First-principles data

formula & symmetry & case & functional & remark & result \\
\hline
beta-Si3N4 & P63/m & Pd on Si's site, net spin 1 μB at charge +1 and 2 μB at charge 0 & DD-r2SCAN & the spin is unsure; such values missed their lab check & vertical emission energy if radiative (electron capture at charge +1) 5.62 eV; vertical photoionization energy (electron release from charge 0) 6.77 eV; vertical emission energy if radiative (hole capture at charge 0) 0.18 eV; vertical photoionization energy (hole release from charge +1) 1.33 eV \\
monoclinic hafnium dioxide & P2₁/c & N at an interstitial site, net spin 1 μB at charge -2 and 0 μB at charge -3 & r2SCAN & one charge is never the lowest (negative U); the same atoms are lower as another defect; such energies were too low in their lab check & vertical emission energy if radiative (electron capture at charge -2) 0.51 eV; vertical photoionization energy (electron release from charge -3) 3.82 eV \\
alpha-quartz silicon(IV) oxide & P3₂21 & Pt atom occupying a Si lattice site, net spin 1 μB at charge -1 and 0 μB at charge -2, in a metastable form at charge -2 & HISS & such values missed their lab check & vertical emission energy if radiative (electron capture at charge -1) 1.67 eV; vertical photoionization energy (electron release from charge -2) 3.90 eV; vertical emission energy if radiative (hole capture at charge -2) 5.07 eV; vertical photoionization energy (hole release from charge -1) 7.31 eV \\
wurtzite gallium mononitride & - & Ga antisite on the N site, net spin 1 μB at charge +3 and 2 μB at charge +2, in a metastable form at charge +2 & r2SCAN & one charge is never the lowest (negative U); a lower electronic state was found; such energies were too low in their lab check & vertical emission energy if radiative (electron capture at charge +3) 0.58 eV; vertical photoionization energy (hole release from charge +3) 1.79 eV \\
diamond cubic elemental silicon & - & B–vacancy complex (B(Si)–V(Si)), net spin 1 μB at charge 0 and 2 μB at charge -1 & DD-r2SCAN & the spin is unsure; such values missed their lab check & vertical emission energy if radiative (electron capture at charge 0) 0.23 eV; vertical photoionization energy (electron release from charge -1) 0.63 eV; vertical emission energy if radiative (hole capture at charge -1) 0.52 eV; vertical photoionization energy (hole release from charge 0) 0.91 eV \\
monoclinic ZrO2 & P21/c & Os on Zr's site, net spin 2 μB at charge +2 and 3 μB at charge +1 & HSE06 & a lower electronic state was found; the host also self-traps holes; such energies were too low in their lab check & vertical emission energy if radiative (hole capture at charge +1) 0.19 eV; vertical photoionization energy (hole release from charge +2) 3.16 eV \\
4H-carborundum & P6₃mc & Co atom occupying a Si lattice site, on the hexagonal site of Si, net spin 1 μB at charge 0 and 2 μB at charge -1, in a metastable form at charge -1 & HSE06 & such energies were too low in their lab check & vertical emission energy if radiative (electron capture at charge 0) 1.50 eV; vertical photoionization energy (electron release from charge -1) 2.18 eV; vertical emission energy if radiative (hole capture at charge -1) 0.96 eV; vertical photoionization energy (hole release from charge 0) 1.64 eV \\
β-gallia & C2/m & vacancy–vacancy complex (V(O)–V(O)), on the O site with 3 Ga neighbours at a mean 1.91 Å and the O site with 3 Ga neighbours at a mean 1.87 Å, net spin 1 μB at charge +1 and 0 μB at charge 0, in a metastable form at charge 0 & HSE06 & one charge is never the lowest (negative U); the host also self-traps holes; such energies were too low in their lab check & vertical emission energy if radiative (hole capture at charge 0) 2.13 eV \\
alpha-Al2O3 & R-3c & S on O's site, net spin 1 μB at charge +3 and 0 μB at charge +2, in a metastable form at charge +3 & r2SCAN & one charge is never the lowest (negative U); one charge would lose its carrier to a band; such energies were too low in their lab check & vertical emission energy if radiative (electron capture at charge +3) 5.79 eV; vertical photoionization energy (hole release from charge +3) 1.36 eV \\
bixbyite indium sesquioxide & - & Li atom occupying an In lattice site, on the In site with 6 O neighbours at a mean 2.19 Å, net spin 1 μB at charge +1 and 0 μB at charge 0 & DD-r2SCAN & the same atoms are lower as another defect; such values missed their lab check & vertical emission energy if radiative (electron capture at charge +1) 1.13 eV; vertical photoionization energy (electron release from charge 0) 3.17 eV \\
A-lanthanum(III) oxide & - & Mn atom occupying a La lattice site, net spin 3 μB at charge +1 and 4 μB at charge 0, in a metastable form at charge +1 & HSE06 & one charge is never the lowest (negative U); may be a broken-symmetry spin state; such energies were too low in their lab check & vertical emission energy if radiative (electron capture at charge +1) 3.47 eV \\
InGaZnO4 & P2/m & interstitial H next to interstitial O, with its cations ordered, net spin 1 μB at charge +2 and 0 μB at charge +1, in a metastable form at charge +1 & HSE06 & the pair isn't bound at some charges; such energies were too low in their lab check & vertical emission energy if radiative (electron capture at charge +2) 0.94 eV; vertical photoionization energy (hole release from charge +2) 2.08 eV \\